{"formula": "orthorhombic CsSr₂Br₅", "sg": "Immm, orthorhombic", "xc": "r2SCAN+rVV10", "theoretical V(∂Eg^dir/∂V) [eV]": -1.38, "bulk modulus under hydrostatic loading [GPa]": 21.7}
{"formula": "ThPtSn", "sg": "F-43m", "xc": "DFT-r2SCAN", "theoretical V(∂Eg^dir/∂V) [eV]": -4.27, "bulk modulus under hydrostatic loading [GPa]": 117}
{"formula": "monoclinic Ba₂ZnPN", "sg": "P2₁/m, monoclinic", "xc": "r2SCAN+rVV10", "theoretical V(∂Eg^dir/∂V) [eV]": 1.57, "bulk modulus under hydrostatic loading [GPa]": 49.5}
{"formula": "rhombohedral Sr₂AuN", "sg": "R3̄m, rhombohedral", "xc": "DFT-r2SCAN", "theoretical V(∂Eg^dir/∂V) [eV]": 1.57, "bulk modulus under hydrostatic loading [GPa]": 48.0}